Computed values

According to r2SCAN+rVV10, brucite Mg(OH)₂ [P3̄m1, No. 164] has a density ρ of 2.47 g/cc, a ΔE vs. competing phases of -21 meV per atom and an atomization energy per atom of 4.35 eV atom⁻¹. As measured, it has a density of 2.4 g/cm³ (brucite, synthetic) and a cohesive energy of 2005.9 kJ/mol (298.15 K, atomisation enthalpy at 298 K).
According to DFT-r2SCAN, BaSr₃Sc₂Ga₂O₁₀ [P6̄2c, No. 190] has a density ρ of 4.67 g/cc, a ΔE vs. competing phases of 38 meV per atom and an atomization energy per atom of 5.78 eV atom⁻¹.
At the r2SCAN+rVV10 level, Sr₃Ag₈TiNb₃O₁₃ [P4/n, No. 85] shows a density ρ of 6.89 g/cc, a ΔE vs. competing phases of 80 meV per atom, an atomization energy per atom of 5.56 eV atom⁻¹ and a total DOS at the Fermi energy of 0.10 per eV per atom.
According to r2SCAN+rVV10, K₂Na₂ZnAs₂ [R3̄m, No. 166] has a density ρ of 2.61 g/cc, a ΔE vs. competing phases of 54 meV per atom and an atomization energy per atom of 2.22 eV atom⁻¹.
According to DFT-PBEsol, BiTa₂O₆ [P4/mmm, No. 123] has a density ρ of 8.91 g/cc and a total DOS at the Fermi energy of 0.59 per eV per atom.
At the r2SCAN+rVV10 level, KIrTe₂ [R3̄m, No. 166] shows a density ρ of 7.29 g/cc and an atomization energy per atom of 3.97 eV atom⁻¹.
According to r2SCAN+U, Ni₄O₃(O₂) [R3̄m, No. 166] has a density ρ of 6.28 g/cc and a ΔE vs. competing phases of 52 meV per atom.
At the DFT-r2SCAN level, LiAuTl [P6₃/mmc, No. 194] shows a density ρ of 11.11 g/cc, a ΔE vs. competing phases of 56 meV per atom, an atomization energy per atom of 2.66 eV atom⁻¹ and a total DOS at the Fermi energy of 0.30 per eV per atom.
According to DFT-r2SCAN, Y3Mg4In7Sn4N18 [P3] has a density ρ of 5.87 g/cc, a ΔE vs. competing phases of 60 meV per atom and an atomization energy per atom of 4.28 eV atom⁻¹.
At the r2SCAN+rVV10 level, Zn₂GeTe₄ [I4̄, No. 82] shows a density ρ of 5.72 g/cc, a ΔE vs. competing phases of 15 meV per atom and an atomization energy per atom of 2.80 eV atom⁻¹.
According to r2SCAN+U, BaAl₂VO₆ [Cmc2₁, No. 36] has a density ρ of 4.23 g/cc and a ΔE vs. competing phases of 122 meV per atom.
At the DFT-r2SCAN level, AlS [P2/m, No. 10] shows a density ρ of 2.07 g/cc and an atomization energy per atom of 4.27 eV atom⁻¹.
At the DFT-r2SCAN level, NaCoGeO₄ [P2/m, No. 10] shows a density ρ of 4.71 g/cc, a ΔE vs. competing phases of 32 meV per atom and an atomization energy per atom of 4.70 eV atom⁻¹.
According to r2SCAN+rVV10, LuCuZn₂Te₄ [R3m, No. 160] has a density ρ of 6.64 g/cc, a ΔE vs. competing phases of 25 meV per atom and an atomization energy per atom of 3.50 eV atom⁻¹.
According to DFT-r2SCAN, SrSnN₂ [P2₁2₁2₁, No. 19] has a density ρ of 5.82 g/cc, a ΔE vs. competing phases of -3 meV per atom and an atomization energy per atom of 4.15 eV atom⁻¹.
According to DFT-r2SCAN, Ti₂Ta₂O₉ [Pmmn, No. 59] has a density ρ of 5.40 g/cc, a ΔE vs. competing phases of 36 meV per atom and an atomization energy per atom of 7.07 eV atom⁻¹.
At the DFT-r2SCAN level, LuS2 [C2/m] shows a density ρ of 5.62 g/cc, a ΔE vs. competing phases of 78 meV per atom and an atomization energy per atom of 5.27 eV atom⁻¹.
At the r2SCAN+U level, AgCuO₂ [P6₃/mmc, No. 194] shows a density ρ of 7.21 g/cc and a ΔE vs. competing phases of 25 meV per atom.
At the DFT-r2SCAN level, cubic perovskite SrNbO₃ [Pm3̄m, No. 221] shows a density ρ of 5.76 g/cc, a ΔE vs. competing phases of 4 meV per atom, an atomization energy per atom of 6.44 eV atom⁻¹ and a total DOS at the Fermi energy of 0.24 per eV per atom.
According to DFT (LDA), Al₂B₃ [R3̄m, No. 166] has a density ρ of 3.16 g/cc, a ΔE vs. competing phases of 25 meV per atom and a total DOS at the Fermi energy of 0.17 per eV per atom.
At the r2SCAN+U level, Li₂CrO₃ [C2/c, No. 15] shows a density ρ of 3.19 g/cc and a ΔE vs. competing phases of 3 meV per atom.
At the DFT-HSE06 level, GaNb3S6 [P6322] shows a density ρ of 5.09 g/cc and a ΔE vs. competing phases of 48 meV per atom.
According to DFT-r2SCAN, Cs3BaBiZrTe3 [P21/c] has a density ρ of 4.40 g/cc, a ΔE vs. competing phases of 96 meV per atom and an atomization energy per atom of 3.29 eV atom⁻¹.
At the vdW-DF3-opt2 level, ThS₂ [P4/nmm, No. 129] shows a density ρ of 7.27 g/cc and a ΔE vs. competing phases of 103 meV per atom. As measured, ThS2 (Pnma) has a density of 7.3 g/cm³ (pycnometry).
At the r2SCAN+rVV10 level, SbO₂ [Fd3̄m, No. 227] shows a density ρ of 4.92 g/cc, a ΔE vs. competing phases of 611 meV per atom, an atomization energy per atom of 3.79 eV atom⁻¹ and a total DOS at the Fermi energy of 0.23 per eV per atom. Measurements on SbO2 (orthorhombic, Pna21) find a density of 6.64 g/cm³ (298 K). Measurements on SbO2 (phase not stated) find a cohesive energy of 4.1853 eV per atom (0 K).
At the DFT-r2SCAN level, Ti₄VN₄ [I4/m, No. 87] shows a density ρ of 5.35 g/cc, a ΔE vs. competing phases of 25 meV per atom, an atomization energy per atom of 6.45 eV atom⁻¹ and a total DOS at the Fermi energy of 0.35 per eV per atom.
At the r2SCAN+rVV10 level, In2Te3 [Cm] shows a density ρ of 6.22 g/cc, a ΔE vs. competing phases of 41 meV per atom and an atomization energy per atom of 2.92 eV atom⁻¹. Measurements on In2Te3 (F-43m) find a cohesive energy of 2.72 eV per atom (heats of formation). Measurements on In2Te3 (β, F-43m) find a density of 5.73 g/cm³ (300 K).
According to DFT-r2SCAN, wurtzite MgO [P6₃mc, No. 186] has a density ρ of 2.84 g/cc, a ΔE vs. competing phases of 114 meV per atom and an atomization energy per atom of 5.13 eV atom⁻¹. As measured, MgO (Fm-3m) has a cohesive energy of 998 kJ/mol (heats of formation). As measured, MgO (periclase, Fm-3m) has a density of 3581 kg/m³ (X-ray density).
At the r2SCAN+U level, NiPdO₃ [P2₁/c, No. 14] shows a density ρ of 7.13 g/cc.
At the DFT-r2SCAN level, GeSi₉C₁₀ [Pmm2, No. 25] shows a density ρ of 3.53 g/cc, a ΔE vs. competing phases of 40 meV per atom and an atomization energy per atom of 6.33 eV atom⁻¹.
According to DFT-r2SCAN, FeSi3 [P21/m] has a density ρ of 4.27 g/cc, a ΔE vs. competing phases of 127 meV per atom, an atomization energy per atom of 4.75 eV atom⁻¹ and a total DOS at the Fermi energy of 0.13 per eV per atom.
At the DFT-r2SCAN level, Cs₂TiSnW₂O₈(AsO₄)₂ [P1, No. 1] shows a density ρ of 4.60 g/cc, a ΔE vs. competing phases of 40 meV per atom and an atomization energy per atom of 5.30 eV atom⁻¹.